Computed values

When a Ti interstitial in 3C-SiC (+4 charge state, 1 × 10²⁰ defects per cm³, excluding phonon scattering by free carriers) is calculated with r2SCAN + T-matrix and Boltzmann transport (remark: this method missed its lab check on dopants that give free carriers; the defect's scattering is probably a little low; may not be converged in the phonon mesh), the κ_L at 200 K is 341 W/(m K), the κ_L at 400 K is 174 W/(m K) and the κ_L at 600 K is 122 W/(m K).